Computed values

At the rVV10 level, ordered In1.5Al0.5S3 (Cm) shows a lowest zone-center optical phonon frequency (negative if imaginary) of -42.51 1/cm. At the r²SCAN level, HfRu3B (Pm-3m) shows a crystallographic density Dx of 11.95 g/cm³, an average nearest-neighbor distance of 2.215 angstrom, a cell length a of 4.091 angstrom and a ⟨d⟩ from the Ru site to its 2 NNs of 2.045 angstrom.